First-principles data

## Pt(111) at a terrace loading of 0.9 F/nm², etch step *PtF5 + *F → PtF6(g) (the Pt is an adatom, and takes F from the terrace), simulation cell with a 1.07 nm² cross-section parallel to the surface
r2SCAN+rVV10 results
remark: its electronic state is in doubt; other bonds change too
Pt-F distance at the transition state (a bond that the reaction forms): 2.55 Å
Pt-F distance at the transition state (a bond that the reaction breaks): 1.97 Å
lower bound on the transition state's imaginary frequency: 174 cm-1